At the r²SCAN+rVV10 level, one Cd atom on free-standing monolayer 1H-WS2 with one S vacancy in the upper face (where it lands from above) shows a Bader charge of Cd of 0.31 e, a Hirshfeld moment of Cd of 0.67 μB, a net spin moment of 2 μB and a shortest Cd-W distance of 3.06 Å.
At the rev-vdW-DF2 level, Cd adatom on free-standing 1H-TaS₂ monolayer with a Ta monovacancy (adsorbed state, relaxed) shows a Bader charge of Cd of 0.70 e, a Hirshfeld moment of Cd of 0.00 μB, a net spin moment of 0 μB, a shortest Cd-S distance of 2.67 Å and a shortest Cd-Ta distance of 3.29 Å.
At the r²SCAN+rVV10 level, single Cd atom on suspended h-BN monolayer with a tetravacancy centred on one N whose 6 edge atoms are each terminated by one H (adsorbed state, relaxed) shows a Bader charge of Cd of 0.04 e, a Hirshfeld moment of Cd of 0.00 μB, a net spin moment of 0 μB and a shortest Cd-B distance of 3.38 Å.
At the r²SCAN+rVV10 level, single Cd atom on freestanding single-vacancy (SV) graphene, one C atom removed (adsorbed state, relaxed) shows a Bader charge of Cd of 0.41 e, a Hirshfeld moment of Cd of 0.67 μB, a net spin moment of 2 μB and a shortest Cd-C distance of 2.31 Å.
At the r2SCAN level, an extra Cd atom in fluorosilicate glass (SiOF) with 7% F (charge +2, mean over cells' lowest sites) (remark: the glass is a bond-switching model) shows a Bader charge of Cd of 1.48 e and a net spin moment of 0 μB.
According to r2SCAN, amorphous Al₂O₃ with one added Cd atom (total charge +2, sample mean over the set of cells) (remark: a learned potential made the glass) has a Bader charge of Cd (at the start of migration) of 1.31 e, a net spin moment (at the start of migration) of 0 μB, a distance from Cd to its nearest atom (at the start of migration) of 2.18 Å and a strain energy of the glass (at the start of migration) of 2.27 eV.
At the r²SCAN+rVV10 level, one cadmium atom on an unsupported, defect-free monolayer of 1T-HfSe₂ (adsorbed state, relaxed) shows a Bader charge of Cd of 0.15 e, a Hirshfeld moment of Cd of 0.00 μB, a net spin moment of 0 μB and a shortest Cd-Se distance of 3.35 Å.
According to r2SCAN, Cd replacing Os at the I2 fault, (0001) plane, in Os (osmium) (space group P6₃/mmc) has a Bader charge of Cd (on the site nearest the fault plane) of 0.39 e, a distance from Cd to its nearest atom (on the site nearest the fault plane) of 2.788 Å, a Bader charge of Cd (far from the fault) of 0.39 e, a distance from Cd to its nearest atom (far from the fault) of 2.748 Å and a relaxation volume (far from the fault) of 4.1 Å³.
According to PBEsol, cleavage fracture on a (0001) plane decorated with Cd_Co substitutional defects in Co (cobalt metal) (space group P6₃/mmc) (1 Cd per 4 primitive in-plane unit cells (planar density 4.78 × 10¹⁴ cm⁻²), electrically neutral cell, fracture plane between layers 1.98 Å apart, Cd inside the crystal before fracture) has a Bader charge of Cd of 0.03 e, a shortest Cd-Co distance of 2.457 Å, a magnetic moment of Cd of 0.06 μB and an expansion normal to the sheet of 0.22 Å.
According to r2SCAN, an extra Cd atom in amorphous SiO2 (charge +2, mean over cells' lowest sites) (remark: a learned potential made the glass) has a Bader charge of Cd of 1.46 e and a net spin moment of 0 μB.